DFT results

When In2MoS2 (space group P3m1) is calculated with PBEsol, the formation energy is -0.56 eV/atom.
When ZrTiN2 (space group I4_1/amd) is calculated with r²SCAN, the formation energy is -1.87 eV/atom.
When BiSbTe2S (space group R3m) is calculated with optB86b-vdW, the formation energy is -0.24 eV/atom.
We ran r2SCAN+rVV10 on Na2TiSe3 (space group C2/c) and found that its formation energy is -1.30 eV/atom.